First-principles data

Compound, System, Theory, Remark, Result
Ti on Ga's site with added H near the interface of amorphous Al2O3 on β-Ga2O3(-201), 2.3 Å into the β-Ga2O3 from interface 1, HISS, one site in one model; its depth differs with its charge; not checked against measurements, passivation reaction energy (negative if exothermic) exchanging atoms with H2 molecules (Fermi level at mid-gap of β-Ga2O3) -1.02 eV
an N dangling bond (backed by two Si) with added H near the interface of Si3N4 on the polar faces of GaN, "2.5 Å into the amorphous Si3N4 from interface 2, the N face, (000-1), of GaN against Si3N4", HSE06, one site in one model; a lower structure may be missing; not checked against measurements, passivation reaction energy (negative if exothermic) exchanging atoms with H2 molecules (Fermi level at mid-gap of GaN) -1.62 eV